Calculated properties

gas-phase dissociative electron attachment e⁻ + NiMe2(cod) → NiMe(cod) + CH3⁻, cod: 1,5-cyclooctadiene by B2GP-PLYP-D3(BJ)//ωB97X-D3(BJ) (remark: not checked against measurements; spin-contaminated) => thermochemical threshold energy at 0 K 2.46 eV